Task: estimate the SevenNet-l3i5 (machine-learned potential) result for monoclinic LuInTa₂O₈ [P2].
Answer: bulk elastic modulus 155 GPa

Q: What does HSE03 give for the (11-20) facet of trigonal InBNP [P3m1] (thickness t = 8.4 Å)?
A: The ionization potential (IP) is 5.08 eV.

Q: What does HSE06@PBE give for the (100) facet of tetragonal GaAl₂PAs₂ [I-4m2] (thickness t = 6.0 Å)?
A: The calculated E_g^dir is 1.311 eV.

Task: estimate the PBE0@PBE result for a sheet of SnSSe [C2/m] (2 layers).
Answer: calculated E_g^dir 2.436 eV

Q: What does GGA-PBEsol give for the (110) surface of BSb [F-43m] (9.2 Å film)?
A: The EA is 4.66 eV.

Q: What does PET-MAD-S 1.6 (machine-learned potential) give for monoclinic Al₄In₂PAs₅ [Pm]?
A: The aggregate compressional wave velocity V_P is 5.123 km/s, the polycrystalline transverse sound velocity is 2.863 km/s and the Debye temperature Θ_D from the average sound velocity is 328.0 K.

Task: estimate the optB88-vdW result for the (100) facet of tetragonal LaYSi [I4/mmm] (thickness t = 4.4 Å) (remark: doubtful: it includes the strain energy of another functional's geometry).
Answer: surface energy 1.05 J/m2

Q: What does LDA give for a 2D sheet of rhombohedral TaAsCl [R3m] (1L nanosheet)?
A: The formation energy is -0.60 eV per atom.

Q: What does r2SCAN+D3(BJ) give for a neutral indium-on-scandium antisite (site 1 of 2) in triclinic Sc₂YInAl₂N₆ [P1] (simulation box of 36 atoms)?
A: The calculated widest DOS gap near the Fermi level E_F is 2.750 eV and the calculated electronic gap between occupied and empty levels is 2.750 eV.

Task: estimate the r²SCAN result for a neutral tantalum-on-niobium antisite in hexagonal Ta₂NbN₃ [P-62c] (simulation box of 36 atoms).
Answer: N(E) within ~0.4 eV of E_F 0.099 states/eV per atom

Q: What does GGA-PBE give for a neutral magnesium-on-lithium antisite in rhombohedral LiMgH₃ [R3c] (simulation box of 70 atoms) (remark: doubtful: the moment doesn't fit the electron count, so bands are partly filled on this k-mesh)?
A: The calculated widest DOS gap near the Fermi level E_F is 3.901 eV and the calculated electronic gap between occupied and empty levels is 0.000 eV.

Q: What does GGA-PBE give for the (100) facet of monoclinic Hf₃Zr₂N₅ [C2/m] (thickness t = 14.0 Å)?
A: The N(E) within ~0.2 eV of E_F is 0.319 states/eV per atom.